DFT results

| formula | space group | case | functional | remark | result |
|---|---|---|---|---|---|
| rearranged form of bare β-Ga2O3(010), then modified (O replaced by 2 Cl: 0.7 per nm²) | - | recoil ejection of Cl from the surface, chlorine at the very top of the slab, attached through 2 Cl–Ga bonds, recoiling perpendicularly outward, 0 K, 1.37 nm² cell | DFT (r2SCAN) | not checked against measurements | frozen-atom removal energy (to take neutral Cl far away with every atom frozen) 4.64 eV |
| Al-doped Si3Ge (P-4m2, 0.521% of Si sites substituted, 1.9×10²⁰ cm⁻³) | - | chemically ordered alloy, supercell of neutral dopants, mm2 dopant site with 2 Si and 2 Ge nearest neighbors, lattice constants from undoped r2SCAN, SOC not included | DFT (r2SCAN) | the same calculation in HSE06 missed its lab check; another form is close in energy, and other methods may prefer it | calculated change in the band gap on doping (between the host-like band edges) -0.029 eV |
| polar o-ZrO2 with 6.25% of the cations replaced by Sn | - | (001) film, ε_xx = ε_yy = 0%, single SQS cell (Zr30Sn2O64), lowest unconstrained switching pathway found, 32 f.u. switched | HSE06 on r2SCAN+rVV10 geometries | not checked against measurements | switching barrier 31.4 meV per formula unit |
| N2H4* → 2 NH2* on Br-precovered Mo(321) (6.3 Br/nm²) | - | surface cell area 1.11 nm² | r2SCAN+rVV10//rev-vdW-DF2 | not checked against measurements | reaction energy (each species adsorbed separately) -2.96 eV |
| orthorhombic platinum silicide (PtSi) | Pnma, no. 62 | isostructural with MnP, axes chosen so that b < a < c, pulled parallel to [001], only the axial stress nonzero | DFT (r2SCAN) | in r2SCAN the structure is unstable, or nearly so, even before it's strained | distance between the Pt-Pt neighbours that the load stretches most (at 11.2% tensile strain) 3.159 Å; distance between the Pt-Pt neighbours that the load stretches most (at 12.5% tensile strain) 3.209 Å; distance between the Pt-Pt neighbours that the load stretches most (at 13.1% tensile strain) 3.245 Å |
| atomic H adsorbed on Al-terminated RuAl(100) precovered with 3.1 (Cp) per nm² | - | surface cell area 1.61 nm² | rev-vdW-DF2 | this method missed its lab check on clean surfaces | formation energy (against H2(g)) -0.30 eV |
| cubic purple plague (AuAl2) | Fm-3m, no. 225 | freestanding 0.69 nm thick membrane with (111) surface orientation, made, [1-21] transport at 300 K, 6 atomic layers, two Al-terminated surfaces with an as-cut outer Al–Au interlayer distance of 0.87 Å | RPBE on rescaled r2SCAN geometries | not checked against measurements | ballistic conductance per width 6.93 G₀/nm; ballistic conductance per cross-sectional area 0.763 ×10¹⁵ S/m²; ratio to the bulk's ballistic conductance per area 1.05; ratio to the bulk's conductivity (at the same constant relaxation time) 0.725 |
| Ge-doped InGaZnO4 (R3m, 4% of Zn sites, 4.9×10²⁰ cm⁻³) | - | host crystal with unmixed Ga and Zn layers at its undoped r2SCAN lattice constants, regularly spaced neutral dopants, without spin-orbit effects | LAK on r2SCAN geometries | not checked against measurements | dopant scattering potential for electrons (rms matrix element times cell volume, between states 0.50 Å⁻¹ apart and 0.80 eV from the band edge) 110 eV Å³ |
| SiO2/Si(001) interface (model 2) | - | Si dangling bond (backed by three Si, a centre of the Pb family) with added F near the interface, in the silicon, 1.3 Å away from interface 2 | HISS | one site in one model; the site was built around H, so may be tight; a lower structure may be missing; not checked against measurements | binding energy (positive if bound) relative to a free F atom (charge 0 before and after) 5.49 eV; binding energy (positive if bound) relative to a free F atom (Fermi level at the VBM of Si) 5.49 eV; binding energy (positive if bound) relative to a free F atom (Fermi level at mid-gap of Si) 5.49 eV; binding energy (positive if bound) relative to a free F atom (Fermi level at the CBM of Si) 5.16 eV |
| free-standing (010) slab of polar orthorhombic (Pca21) Hf0.5Zr0.5O2 with 6 cation layers | - | polar axis c, Hf and Zr in alternate planes, 2×1 cell, bare, doped with 2 La for Hf and 1 O vacancy per 53 Å² cell, dopants in the outermost cation layer | r2SCAN+rVV10 | not checked against measurements; includes a lasting rearrangement of the host | solution energy (taking up hexagonal La2O3 and giving off monoclinic HfO2) -0.670 eV per La; change on doping in the vacuum-level step (face near the dopants minus far face) -2.21 eV |
| non-crystalline Ga-Zn oxide of metal composition Ga:Zn = 1:5 | - | O atom (neighbours Ga at 1.98 Å (which has 4 O), Zn at 1.99 Å (4 O), Zn at 2.01 Å (4 O), Zn at 2.01 Å (4 O); 2.51 Å from the defect) at interstitial H (charge -1; as H on metal; nearest metals Zn at 1.7 Å, Ga at 1.8 Å, Zn at 2.2 Å, Zn at 3.0 Å and Zn at 3.1 Å) | LAK ΔSCF on r2SCAN geometries | not checked against measurements; a learned potential made the glass; usually not the lowest form at this charge; without the cell's charged background, about 0.2 eV higher per unit of positive charge | core-level O 1s binding-energy shift (relative to its element's mean in the defect-free film) 0.13 eV |
| clean ZrN(100) | - | etch step CH3F(g) → CH3 (on 1 Zr) + F (on 1 Zr) (CH3F breaking its C-F bond), 1.36 nm² surface cell | rev-vdW-DF2//r2SCAN+rVV10 | not checked against measurements | adsorption energy before reaction (negative if bound) -0.45 eV; reaction energy (from the separated reactants to the product) -3.01 eV |